DFT results

Q: What does r2SCAN give for a neutral Zr-on-Sc antisite in ScZrSnC (P-6m2) (32-atom cell)?
A: The density of states within about 0.4 eV of the Fermi energy is 0.322 states/eV per atom.

Q: What does r2SCAN+D3(BJ) give for a neutral S_{Sn} center in PdS4Sn (C2/m, no. 12) (36-atom cell, chemical potentials of the pure elements)?
A: The formation enthalpy is 3.23 eV.

Q: What does rev-vdW-DF2 give for a neutral Br interstitial in NiTcBr6 (P-31m) (24-atom cell, from the pure elements)?
A: The formation enthalpy is 1.03 eV.

Task: estimate the SG4 result for a Lu_{Y} center (12-fold site) in OY4 (Pm-3m, no. 221) (substituted fraction x = 1/32).
Answer: density of states within about 0.4 eV of the Fermi energy 1.194 states/eV per atom

Task: estimate the r2SCAN+SOC result for a neutral Mg vacancy in Mg2Pt9Sb (P4/mmm) (24-atom cell, from the pure elements).
Answer: formation enthalpy 3.38 eV

Task: estimate the TPSS result for a Fe_{Al} center in Al2BaO4 (P6322, no. 182) (25% Fe doping).
Answer: M_tot per cell 5 Bohr magnetons and largest on-site spin moment 3.570 Bohr magnetons

Task: estimate the PBEsol+DMFT result for GaIrMnPt (I-4m2, no. 119).
Answer: largest lasting magnetic moment of any d shell in the paramagnetic regime 3.739 Bohr magnetons and max. instantaneous d moment 3.875 Bohr magnetons

Task: estimate the WC result for the (110) surface of VNi2Al3 (P4/mmm) (5.9 Å film) (remark: doubtful).
Answer: density of states within about 0.2 eV of the Fermi energy 0.552 states/eV per atom and spin polarisation in the vicinity of the Fermi level 19.24 %

Q: What does PBEsol give for the (100) surface of ErCu2Si2 (I4/mmm) (7.8 Å film)?
A: The E_surf is 1.68 J m-2.

Q: What does PBEsol give for the (0001) surface of MgCoO3 (R-3) (9.0 Å film)?
A: The VBM depth below vacuum is 6.80 eV.

Task: estimate the r2SCAN result for a neutral Ni_{Zr} center in AsNiPZr2 (P63/mmc, no. 194) (30-atom simulation cell).
Answer: mean outward NN displacement Δr around the defect -0.057 angstrom and maximum host-atom displacement 0.141 angstrom

Task: estimate the r2SCAN result for a neutral Ga_{i} center in Al2Ga3N6Sc (R3, no. 146) (48-atom simulation cell).
Answer: maximum host-atom displacement 1.110 angstrom

Q: What does HSE06 give for ordered LaP0.25Sb0.75 (Cmmm, no. 65)?
A: The density of states within about 0.4 eV of the Fermi energy is 0.097 states/eV per atom.

Task: estimate the r2SCAN+D3(BJ) result for the (100) surface of BaSe4TiZn (P4/nbm, no. 125) (12.2 Å thin film).
Answer: E_surf 0.34 J m-2

Task: estimate the r2SCAN result for the (11-20) surface of Pb4SnSeTe4 (R-3m) (9.0 Å film).
Answer: calculated bandgap energy 1.04 eV

Q: What does PBEsol give for a film with its surfaces parallel to the (010) planes of I5InTl4 (approximately 10 Å thick, with Au on the outermost In sites)?
A: The calculated direct band gap is 1.230 eV.

Task: estimate the LAK result for InO4V-V.
Answer: calculated largest gap near EF 2.104 eV and calculated E_LUMO − E_HOMO 2.104 eV

Q: What does HISS+SOC give for the (010) surface of BiAs3Se6 (P21/m) (5.7 Å film)?
A: The calculated direct band gap is 1.042 eV.

Q: What does r2SCAN give for Cu substituting for Rh (site 2 of 3) in La2ScRh4Si3 (C222) (1 in 12)?
A: The density of states within about 0.4 eV of the Fermi energy is 0.594 states/eV per atom.

Q: What does PBEsol give for La4AgZn3 (P4/mmm)?
A: The density of states within about 0.4 eV of the Fermi energy is 0.969 states/eV per atom.

Q: What does PBEsol give for InZr2 (C2/m, no. 12)?
A: The density of states within about 0.2 eV of the Fermi energy is 0.704 states/eV per atom, the Voigt–Reuss–Hill shear modulus is 27.60 GPa, the Young's modulus (Voigt–Reuss–Hill average) is 75.77 GPa, the Poisson's ratio (Voigt–Reuss–Hill average) is 0.373, the longitudinal sound velocity vl (polycrystalline) is 4.254 km s⁻¹ and the shear sound speed (polycrystalline) is 1.916 km s⁻¹.

Q: What does HSE06 give for a La_{Sr} center in Sb2Sr (P21/m, no. 11) (substituted fraction x = 1/8) (remark: doubtful: it includes the strain energy of another functional's geometry)?
A: The ΔE_sub is -0.33 eV.

Task: estimate the BEEF-vdW result for a Cd_{La} center in T′-CuLa2O4 (substituted fraction x = 1/10) (remark: doubtful: it includes the strain energy of another functional's geometry).
Answer: ΔE_sub 8.25 eV

Task: estimate the optB88-vdW result for a neutral V_{Se} center (site 1 of 2) in ordered La2S0.5Se2.5 (Immm, no. 71) (30-atom simulation cell) (remark: doubtful: the moment doesn't fit the electron count, so bands are partly filled on this k-mesh).
Answer: M_tot per cell 0.668 Bohr magnetons and largest on-site spin moment 0.155 Bohr magnetons

Q: What does MACE-MPA-0 (machine-learned potential) give for Ta3VMn2Os2 (I4mm)?
A: The shear sound speed (polycrystalline) is 2.531 km s⁻¹ and the Debye temperature from elastic constants is 345.5 K.

Q: What does r2SCAN+rVV10 give for Ni9SbSn2 (P4/mmm, no. 123)?
A: The density of states within about 0.4 eV of the Fermi energy is 0.602 states/eV per atom.

Q: What does HSE06 give for a Ga_{Zn} center in Cs2P2Se6Zn (P-1, no. 2) (substituted fraction x = 1/4) (remark: doubtful: the cells may be in different spin or electronic states, so their differences needn't come from the stated change)?
A: The calculated largest gap near EF is 1.784 eV and the calculated E_LUMO − E_HOMO is 0.000 eV.

Task: estimate the SCAN+rVV10 result for a Ba_{Sr} center (14-fold site) in PdSr3 (Cmcm, no. 63) (substituted fraction x = 1/18).
Answer: density of states within about 0.4 eV of the Fermi energy 0.686 states/eV per atom

Task: estimate the HSE06+D3(BJ) result for a 2D form of Br6Mn2Pb (C2/m, no. 12) (2 layers thick).
Answer: me* 2.27 mₑ

Task: estimate the r2SCAN+D3(BJ) result for a Pb_{Se} center (site 2 of 2) in gamma-InSe (R3m, no. 160) (substituted fraction x = 1/14).
Answer: calculated E_LUMO − E_HOMO 0.187 eV

Q: What does PBEsol give for the (10-10) surface of Al3Ca3NiSi2 (P-62m, no. 189) (17.7 Å thin film)?
A: The work function Φ is 3.06 eV.

Task: estimate the OFR2 result for RaI4 (P-1) (remark: doubtful: it includes the strain energy of another functional's geometry).
Answer: ΔHf -1.37 eV per atom